Computed values

Y2Pd4Ga5 intermetallic [Fmmm, #69] by r²SCAN => DOS at the Fermi level 0.27 per eV per atom
scandium niobium oxide (ScNbO4) [C2/m, #12] by r²SCAN => C44 30.6 GPa, C55 37.5 GPa, C66 44.7 GPa, C15 0.3 GPa, C25 -1.7 GPa, C35 11.4 GPa